| Formula | Symmetry | System | Theory | Remark | Result | lab value |
|---|---|---|---|---|---|---|
| orthorhombic LaGaO3 | Pnma | Cd substituting for Ga, 1 in 8 | GGA-PBEsol | doubtful: the moment doesn't fit the electron count, so bands are partly filled on this k-mesh | calculated maximum gap around the Fermi energy 3.295 eV; calculated ε(lowest unoccupied) − ε(highest occupied) 0.000 eV | undoped LaGaO3 (orthorhombic perovskite, Pnma): band gap 4.4 eV |
| PbZnSeTe | No. 156 | freestanding sheet, 3-layer slab | SOGGA | - | directionally averaged hole effective mass (harmonic mean) 0.706 mₑ | - |